First-principles data

H at an interstitial site in amorphous In-Ga-Zn oxide (In:Ga:Zn = 3:1:2 at. ratio) (168-atom supercell, sample 4) was studied in DFT-r2SCAN (remark: a learned potential made the glass; not checked against measurements; the RPA puts such levels lower in energy), where its transition level below conduction band (+1/-1, between each charge's most stable site, counting only the hydride at -1) equals -1.30 eV.
an intact O2 molecule in the interstitial space of amorphous In–Ga–Zn oxide (In/Ga/Zn = 1/3/6) (mean of void-adjacent sites) was studied in HISS (remark: a learned potential made the glass; not checked against measurements, and a related check on crystals missed), where its transition level below conduction band (0/-2) equals 1.16 eV, its transition level below conduction band (0/-1) equals 1.17 eV and its transition level below conduction band (-1/-2) equals 1.14 eV.